Computed values

Q: What does ωB97M-V/SMD//B3LYP-D4 give for the first intermediate in the aqueous cleavage of the Si-N bond of Si(NH2)F2-N(SiH3)2 (a cluster model of silicon nitride) by F⁻ with NH4⁺ (3 further explicit waters, etchant at 1 mol/L, its parts already together, associative path; at this point: adduct)?
A: The Si-N Wiberg bond order (bond to the leaving group) is 0.71, the intrinsic atomic orbital charge on the central Si is 1.90 e and the intrinsic atomic orbital charge on the leaving N is -1.33 e.

Task: estimate the ωB97M-V/SMD//B3LYP-D4 result for the fourth transition state in the aqueous cleavage of the Si-N bond of Si(NHSiH3)(NH2)2-NHSiH3 (a cluster model of silicon nitride) by HF with H3PO4 (3 further explicit waters, etchant at 1 mol/L, its parts already together, associative path; at this point: Si-N breaks).
Answer: Si-N Wiberg bond order (bond to the leaving group) 0.12, intrinsic atomic orbital charge on the central Si 1.81 e and intrinsic atomic orbital charge on the leaving N -1.00 e

Task: estimate the ωB97M-V/SMD//B3LYP-D4 result for INT3 of NH$_{3}$-assisted hydrolysis of the Si-N bond in the Si₃N₄ cluster model Si(NH$_{2}$)$_{2}$F-N(SiH$_{3}$)$_{2}$ in aqueous solution (3 further explicit waters, etchant at 1 mol/L, associative path; at this point: adduct).
Answer: Si-N Wiberg bond order (bond to the leaving group) 0.66, intrinsic atomic orbital charge on the central Si 1.80 e, intrinsic atomic orbital charge on the leaving N -1.34 e and Si-O Wiberg bond order (new bond) 0.71

Q: What does ωB97M-V/SMD//B3LYP-D4 give for the fifth intermediate in the aqueous cleavage of the Si-N bond of Si(NH2)F2-N(SiH3)2 (a cluster model of silicon nitride) by H2PO4⁻ (3 further explicit waters, etchant at 1 mol/L, associative path; at this point: adduct)?
A: The Si-N Wiberg bond order (bond to the leaving group) is 0.43, the intrinsic atomic orbital charge on the central Si is 1.86 e and the intrinsic atomic orbital charge on the leaving N is -1.09 e.

Task: estimate the ωB97M-V/SMD//B3LYP-D4 result for the third intermediate in the aqueous cleavage of the Si-N bond of Si(NHSiH3)(OH)2-NHSiH3 (a cluster model of silicon nitride) by HF with H3O⁺ (3 further explicit waters, etchant at 1 mol/L, its parts already together, associative path; at this point: adduct).
Answer: Si-N Wiberg bond order (bond to the leaving group) 0.45, intrinsic atomic orbital charge on the central Si 1.88 e, intrinsic atomic orbital charge on the leaving N -0.93 e and Si-F Wiberg bond order (new bond) 0.58

Task: estimate the ωB97M-V/SMD//B3LYP-D4 result for the first intermediate along the Si–N bond-breaking pathway for Si(NH$_{2}$)$_{2}$(OH)-NHSiH$_{3}$ (SiN_x cluster model) + H$_{3}$PO$_{4}$ in water (1 further explicit water, etchant at 1 mol/L, associative path; at this point: adduct).
Answer: Si-N Wiberg bond order (bond to the leaving group) 0.81, intrinsic atomic orbital charge on the central Si 1.80 e and intrinsic atomic orbital charge on the leaving N -1.18 e

Q: What does ωB97M-V/SMD//B3LYP-D4 give for the fifth transition state in the aqueous cleavage of the Si-N bond of Si(OSiH3)(NH2)2-NHSiH3 (a cluster model of silicon oxynitride) by H2F3⁻ (3 further explicit waters, etchant at 1 mol/L, associative path; at this point: H transfer)?
A: The Si-N Wiberg bond order (bond to the leaving group) is 0.44, the intrinsic atomic orbital charge on the central Si is 1.84 e and the intrinsic atomic orbital charge on the leaving N is -0.95 e.

Q: What does ωB97M-V/SMD//B3LYP-D4 give for the fourth intermediate in the aqueous cleavage of the Si-N bond of SiF2-NH in the ring SiF2NH(SiH2NH)3 (a cluster model of silicon nitride) by F⁻ (3 further explicit waters, etchant at 1 mol/L, associative path; at this point: adduct)?
A: The Si-N Wiberg bond order (bond to the leaving group) is 0.41, the intrinsic atomic orbital charge on the central Si is 1.88 e, the intrinsic atomic orbital charge on the leaving N is -0.94 e and the Si-O Wiberg bond order (new bond) is 0.53.

Task: estimate the ωB97M-V/SMD//B3LYP-D4 result for the first transition state for Si-N bond breaking in silicon nitride wet etching (cluster model Si(NH$_{2}$)(OH)$_{2}$-NHSiH$_{3}$, aqueous, H2O attack assisted by NH$_{3}$) (3 further explicit waters, etchant at 1 mol/L, associative path; at this point: Si-O forms and H transfer).
Answer: Si-N Wiberg bond order (bond to the leaving group) 0.77, intrinsic atomic orbital charge on the central Si 1.80 e, intrinsic atomic orbital charge on the leaving N -1.19 e and Si-O Wiberg bond order (forming bond) 0.20

Task: estimate the ωB97M-V/SMD//B3LYP-D4 result for the fourth transition state in the aqueous cleavage of the Si-N bond of Si(NHSiH3)(NH2)2-NHSiH3 (a cluster model of silicon nitride) by two HF (3 further explicit waters, etchant at 1 mol/L, its parts already together, associative path; at this point: H transfer).
Answer: Si-N Wiberg bond order (bond to the leaving group) 0.52, intrinsic atomic orbital charge on the central Si 1.80 e and intrinsic atomic orbital charge on the leaving N -1.02 e